When trigonal In<sub>2</sub>Mg<sub>7</sub> in P-31m is calculated with r2SCAN meta-GGA, the shear modulus is 19.5 GPa, the elastic modulus is 50.7 GPa, the Poisson's ratio is 0.30, the theoretical density is 3.23 g/cc, the bulk modulus −V(∂P/∂V) is 42.5 GPa and the A<sub>U</sub> is 0.35.

When tetragonal Pd<sub>2</sub>CoHf in P4/mmm is calculated with r2SCAN meta-GGA, the density of states at the Fermi level with spin-orbit coupling is 0.31 per eV per atom.

When trigonal YDyGeCl<sub>2</sub> in P3m1 is calculated with r2SCAN+rVV10, the electron band mass is 0.30 m₀.

We ran r2SCAN meta-GGA on tetragonal Pd<sub>6</sub>TiSr in P4/mmm and found that its principal component of the electric field gradient at the strontium site is -0.28 ×10²¹ V/m², its EFG asymmetry (Sr) is 0.00, its Sr NQCC (absolute value) is 2.03 MHz, its position of the highest-frequency peak in the strontium NQR spectrum is 0.339 MHz, its principal component of the electric field gradient at the titanium site is -0.24 ×10²¹ V/m² and its EFG asymmetry (Ti) is 0.00.

When monoclinic TiCoTlS<sub>3</sub> in P2<sub>1</sub>/m is calculated with r2SCAN meta-GGA, the net magnetic moment μ is 0.00 μB per atom.

When monoclinic RuFeV<sub>2</sub>Sb<sub>2</sub> in Pm is calculated with r2SCAN meta-GGA, the net magnetic moment μ is 0.00 μB per atom.

When orthorhombic GaCa<sub>2</sub>Si in Amm2 is calculated with r2SCAN meta-GGA, the average Bader volume of Ca is 15.5 Å³, the average Bader volume of Ga is 33.1 Å³ and the average Bader volume of Si is 35.7 Å³.

When monoclinic UBi<sub>2</sub>K<sub>2</sub>S<sub>6</sub> in C2/m is calculated with r2SCAN+rVV10, the electron effective mass along [100] is 14 m₀ and the electron effective mass along b is 17 m₀.

We ran r2SCAN meta-GGA on ZnBeSe2 in I-42d and found that its shear modulus is 41.4 GPa, its elastic modulus is 104 GPa, its Poisson's ratio is 0.26, its theoretical density is 4.88 g/cc, its bulk modulus −V(∂P/∂V) is 72.1 GPa and its A<sub>U</sub> is 0.54.

We ran r2SCAN+rVV10 shifted to the HSE06 gap on cubic Cs<sub>2</sub>PCl<sub>6</sub> in Fm-3m and found that its long-wavelength refractive index is 2.19, its electronic part of the relative permittivity (ε<sub>el</sub>) is 4.79, its index of refraction at 589 nm is 1.82, its photon energy hν at the 1 per micron onset of direct absorption is 1.07 eV, its theoretical E<sub>onset</sub> − E<sub>g</sub> is 0.42 eV and its photon energy hν at the 10 per micron onset of direct absorption is 1.07 eV.

When tetragonal InTiRh<sub>2</sub> in P4/mmm is calculated with r2SCAN meta-GGA, the principal component of the electric field gradient at the rhodium site is -4.09 ×10²¹ V/m², the EFG asymmetry (Rh) is 0.00, the principal component of the electric field gradient at the titanium site is 1.54 ×10²¹ V/m², the EFG asymmetry (Ti) is 0.00, the Ti NQCC (absolute value) is 9.20 MHz and the position of the highest-frequency peak in the titanium NQR spectrum is 1.97 MHz.

When Ra2YbWO6 in Fm-3m is calculated with r2SCAN+U, the net magnetic moment μ is 0.00 μB per atom.